Simulation summary

At the HSE06 ΔSCF level, a Si atom (bonded to 1 H at 1.48 Å and 3 Si at 2.31 to 2.33 Å; bonded to the added H; 2.1 Å into the Si from the interface) at a Si vacancy with added 3 H (charge +1; 3.3 Å into the Si from the interface) in a stack of Si(001)–SiO2 interface model 3 (remark: atoms' shifts narrowly missed their lab check; one small model of the interface; the frozen core made Si's shifts 12% too large in test molecules) shows a silicon 2p core-electron binding energy relative to its average inside the Si with the defect absent of 0.11 eV.
According to r²SCAN+rVV10, HfCp(NMe2)3 adsorbed on bare In0.5Ga0.5As(110) (coverage 0.51 per nm², intact) (remark: this method missed its lab check; the alloy is an ordered stand-in) has a binding energy to the surface (negative if bound) of -1.44 eV.
At the r²SCAN ΔSCF on r²SCAN+rVV10 geometries level, a Hf atom (in C8H26HfN4; bonded to 4 N, and to O of the surface) of reacted Hf(NMe2)4 (turned into C8H26HfN4 (with H2 from the slab, on O)) on OH-terminated AlN(0001) with H2O replacing OH on one in four of the top Al atoms (adsorbed at an areal density of 1.00/nm²) (remark: not checked against measurements; the slab has an unscreened polarization field; the surface is metastable, as it has a lower form; other products may be lower; less sure for a transition metal in a compound) shows a Hf 4f7/2 binding energy shift relative to Hf bonded to 4 N in gas-phase Hf(NMe2)4 of 1.79 eV, a Hf 4f7/2 initial-state shift vs. Hf bonded to 4 N in gas-phase Hf(NMe2)4 of 2.69 eV and a final-state relaxation contribution to the Hf 4f7/2 XPS shift relative to Hf bonded to 4 N in the gas-phase Hf(NMe2)4 molecule of -0.90 eV.
According to r²SCAN molecular dynamics, one impact of a neutral 50 eV Ar atom on clean (110) surface of molybdenum (perpendicular incidence, nominal impact point 0.1 Å from the midpoint of the top layer's widest interatomic gap, incidence axis 1.56 and 1.72 Å from Mo atoms in that layer, Ts = 0 K, depth zero at the host's topmost atom and increasing into the bulk) (remark: one trajectory, not a mean) has a potential energy gain after 27.9 fs of 21.17 eV, a potential energy gain after 34.1 fs of 21.23 eV, a potential energy gain after 38.5 fs of 28.40 eV, a potential energy gain after 66.8 fs of 25.67 eV, a potential energy gain after 123.9 fs of 34.52 eV and a potential energy gain after 158.3 fs of 32.99 eV.
According to r²SCAN+rVV10, the reaction O-Ni(dmap)* + H2O → O-Ni(OH)* + Hdmap (co-reactant's ligand exchange; following O-H* + Ni(dmap)2 → O-Ni(dmap)* + Hdmap; the grafted Ni is bonded to one O of the surface; dmap = 1-dimethylamino-2-propoxo) on α-cristobalite SiO2(101) surface with a single-silanol density of 4.9 nm⁻² (surface cell area 1.63 nm²) (remark: not checked against measurements; the reference surface isn't in its lowest form; the reference surface relaxed to a lower form) has a binding energy before reaction (negative if bound) of -0.84 eV, an energy of reaction between isolated reactants and isolated products of 1.25 eV, a reaction energy ΔE, separated reactants → adsorbed products (before desorption) of -0.34 eV and a desorption energy of the gas-phase product of 1.59 eV.
According to r²SCAN, a Na_Zr center in zirconium disilicide (Cmcm) (chemical potentials bounded by the elemental phases or spontaneous vacancy formation, competing compounds not considered) (remark: not checked against measurements) has a dissolution energy of Na from bulk Na (Zr-rich) of 2.90 eV and a dissolution energy of Na from bulk Na (Si-rich) of 1.32 eV.
According to rev-vdW-DF2, gaseous Mn(hmds)2(thf)2 (from the P21/c crystal, 4 f.u. per primitive cell) has a net dipole moment of 7.37 D, an average Mn–N bond length of 1.995 angstrom and an average Mn–O bond length of 2.272 angstrom.
According to ωB97M-V/C-PCM//B3LYP-D4, the aqueous oxidation of the Ge-Si bond of GeH(OH)2-SiH3 (a cluster model of SiGe) by H2O2 with HF (3 further explicit waters, etchant at 1 mol/L, its parts already together, multistep oxidation) (remark: this method missed its lab check; B3LYP-D4 and ωB97M-V disagree, so the saddle may be misplaced; ωB97M-V's barriers for Ge and SiGe are far above those from measured etch rates) has an effective activation Gibbs energy at 25 °C (maximum rise above the lowest preceding minimum, reactants included) of 72.3 kJ/mol and a log10(k_Eyring/s⁻¹) per bond at 25 °C with 1 mol/L pre-associated etchant of 0.1.
At the PBEsol on rescaled r²SCAN geometries level, brittle cleavage along a (111) sheet of Os solutes occupying Ir lattice sites in iridium (Fm-3m) (3.91 Os atoms/nm² (1 per 4 primitive surface cells), charge-neutral supercell, cleaved between atomic layers 2.22 Å apart) (remark: not checked against measurements) shows a Griffith work of fracture after relaxation (both fracture surfaces together) of 5.51 J m⁻².
At the PBEsol on r²SCAN+rVV10 geometries level, an m-phase (P21/c) ZrO2(001) capacitor with Rh(110) top and bottom electrodes shorted together (8 cation planes, film clamped to the polar phase's lattice, twofold axis a along the polar phase's long axis, fcc Rh strained to the film, abrupt single-domain model) (remark: not checked against measurements) shows an out-of-plane E-field magnitude inside the film of 0.0 MV/cm.
According to rev-vdW-DF2, the reaction SiHCl3* → SiCl3* + H* on Si-terminated CoSi2(111) precovered with 0.7 iPr-dad per nm² (1.49 nm² cell, iPr-dad: 1,4-diisopropyl-1,4-diazabutadiene) (remark: this method missed its lab check on clean surfaces' barriers; DFT didn't follow the whole path; the clean surface's cell may differ in width) has a ΔΔE_TS (covered − clean, each vs. gas phase) of -0.23 eV.
According to TASK, O-deficient site (V_O) with 2 H added, close to the monoclinic HfO2(001)/a-SiO2 interface (d = 0.2 Å from interface 1 into m-HfO2) (remark: one site in one model; a nearby site is lower; a lower state of another sort isn't counted; includes a wider rearrangement of the stack; the same calculation in HSE06 missed its lab check) has an ε(+2/0) − E_VBM (monoclinic HfO2) of 3.27 eV.